SiCl4 adsorbed on Si-terminated PtSi(011) (axes b < a < c) precovered with 15.8 Si per nm², 1.58 nm² cell; optB88-vdW//rev-vdW-DF2 (remark: the same calculation in rev-vdW-DF2 missed its lab check on clean surfaces; the search may have missed a lower arrangement of the layer); adsorption energy E_ads (negative = bound) -0.56 eV; ΔE_ads relative to the clean surface (positive = weaker adsorption) -0.05 eV
tantalum nitride Ta₃N₅ in Cmcm, interstitial F atom (Fᵢ), with the pure elements as reservoirs; DFT-HSE06 (remark: a lower state may be missing; the guest may have taken a host atom's site; not checked against measurements); E_form (E_F at midgap) -1.92 eV; equilibrium charge state for a mid-gap Fermi level 1 e; E_form at the VBM (q = +3) -4.86 eV; E_form at the VBM (q = +1) -3.06 eV